Within transition-state theory on HSE06-D3(BJ)//r2SCAN+rVV10, the reaction O-H* + ZnEt2 → O-ZnEt* + C2H6 (ZnEt2 = diethylzinc) at a full inhibitor layer of (dimethylamino)trimethylsilane (bound by SiMe3(NMe2) + H* → SiC3H9* + C2H7N; 2.5 per nm²), less one molecule per cell, on a-HfO2 with a surface OH coverage of 6.7 per nm² (in-plane cell area 1.19 nm², pressure of the gas 10 Pa) (remark: not checked against measurements; one patch of a glass that a learned potential made; with estimated vibrations) is found to have a Arrhenius activation energy of the reaction from the adsorbed state (250 °C) of 0.35 eV, a log10 of the rate constant of the reaction from the adsorbed state in s⁻¹ (250 °C) of 9.8, a log10 of the reverse rate constant in s⁻¹ (250 °C) of -0.8, a Arrhenius activation energy of desorption of the gaseous product (250 °C) of 0.30 eV, a log10 of the rate constant of desorption of the gaseous product in s⁻¹ (250 °C) of 11.7 and a log10 of the reaction probability per collision (250 °C) of 0.0.

Within transition-state theory on optB88-vdW//r2SCAN+rVV10, the reaction HfCl4 → HfCl3* + Cl* at a full inhibitor layer of butyltrihydroxysilane (bound by Si(nBu)(OH)3 → SiC4H11O3* + ½ H2; 5.4 per nm²) on pristine Cu(111) (in-plane cell area 1.48 nm², pressure of the gas 10 Pa) (remark: not checked against measurements; from a constrained structure, not a true saddle; includes a rearrangement of the surface; the reference layer relaxed to a lower form; the top may be a constrained point on the way into the layer; with estimated vibrations) is found to have a Arrhenius activation energy of the reaction from the adsorbed state (250 °C) of 1.83 eV, a log10 of the rate constant of the reaction from the adsorbed state in s⁻¹ (250 °C) of -4.5 and a log10 of the forward rate per site in s⁻¹, ignoring the reverse reaction (250 °C) of -14.4.

Within transition-state theory on r2SCAN+rVV10, the reaction O-H* + TiI4 → O-TiI3* + HI at a full inhibitor layer of (dimethylamino)trimethylsilane (bound by SiMe3(NMe2) + H* → SiC3H9* + C2H7N; 2.8 per nm²), less one molecule per cell, on amorphous SiO2 with 4.1 OH per nm² (1.45 nm² cell, gas at 10 Pa) (remark: not checked against measurements; one patch of a glass that a learned potential made; the slab has a lower form; with estimated vibrations) is found to have a Arrhenius activation energy of the reaction from the adsorbed state (400 °C) of 0.74 eV, a log10 of the prefactor of the reaction from the adsorbed state in s⁻¹ (400 °C) of 12.9, a log10 of the rate constant of the reaction from the adsorbed state in s⁻¹ (400 °C) of 7.4, a log10 of the reverse rate constant in s⁻¹ (400 °C) of 10.0 and a log10 of the reaction probability per collision (400 °C) of -6.9.

Within transition-state theory on optB88-vdW//r2SCAN+rVV10, the reaction Mo(CO)6 → Mo(CO)5* + CO* on bare TiN(100) (1.16 nm² cell, gas at 10 Pa) (remark: r2SCAN+rVV10 missed its lab check on sticking probabilities; a higher saddle may lie on the way; an unconfirmed saddle) is found to have a Arrhenius activation energy of the reaction from the adsorbed state (250 °C) of 0.51 eV, a log10 of the rate constant of the reaction from the adsorbed state in s⁻¹ (250 °C) of 8.8, a log10 of the reverse rate constant in s⁻¹ (250 °C) of 1.5 and a log10 of the forward rate per site in s⁻¹, ignoring the reverse reaction (250 °C) of 4.1.

The reaction Hf(MeCp)2Me2 → C14H19Hf* + H* (by C-H scission; Hf(MeCp)2Me2 = dimethylbis(methylcyclopentadienyl)hafnium) at a full inhibitor layer of butanethiol (bound by BuSH → C4H9S* + ½ H2; 6.1 per nm²), less one molecule per cell, on pristine W(110) (in-plane cell area 1.48 nm², pressure of the gas 10 Pa) was studied in transition-state theory on optB88-vdW//r2SCAN+rVV10 (remark: not checked against measurements; the reference layer relaxed to a lower form; with estimated vibrations), where its Arrhenius activation energy of the reaction from the adsorbed state (250 °C) equals 2.08 eV, its log10 of the rate constant of the reaction from the adsorbed state in s⁻¹ (250 °C) equals -8.7 and its log10 of the reaction probability per collision (250 °C) equals -19.4.

Within transition-state theory on r2SCAN+rVV10, the reaction [C4H10O3P]H* + HfCl4 → [C4H10O3P]HfCl3* + HCl at a full inhibitor layer of butylphosphonic acid (bound by BuPO3H2 → PC4H10O3* + ½ H2; 5.7 per nm²), less one molecule per cell, on pristine Ru(0001) (in-plane cell area 1.57 nm², pressure of the gas 10 Pa) (remark: not checked against measurements; a higher saddle may lie on the way; from a constrained structure, not a true saddle; the reference layer relaxed to a lower form; the top may be a constrained point on the way into the layer; with estimated vibrations) is found to have a Arrhenius activation energy of the reaction from the adsorbed state (250 °C) of 0.73 eV, a log10 of the prefactor of the reaction from the adsorbed state in s⁻¹ (250 °C) of 12.4, a log10 of the rate constant of the reaction from the adsorbed state in s⁻¹ (250 °C) of 5.3, a log10 of the reverse rate constant in s⁻¹ (250 °C) of -9.3 and a log10 of the reaction probability per collision (250 °C) of -9.0.

Within transition-state theory on HSE06-D3(BJ)//r2SCAN+rVV10, the reaction [C5H7O2]* + Mo(C6H6)2 → [C5H7O2]Mo(C6H6)* + C6H6 at a full inhibitor layer of acetylacetone (enol) (bound by Hacac + NH2* → C5H7O2* + NH3; 3.4 per nm²) on a-Si3N4 slab terminated by NH2 (4.3 nm⁻²) and NH (4.3 nm⁻²) (in-plane cell area 1.16 nm², pressure of the gas 10 Pa) (remark: not checked against measurements; from a constrained structure, not a true saddle; its edge-sharing tetrahedra may be unusually reactive; one patch of a glass that a learned potential made; the slab has a lower form; the top may be a constrained point on the way into the layer; with estimated vibrations) is found to have a Arrhenius activation energy of the reaction from the adsorbed state (250 °C) of 1.96 eV and a log10 of the rate constant of the reaction from the adsorbed state in s⁻¹ (250 °C) of -6.6.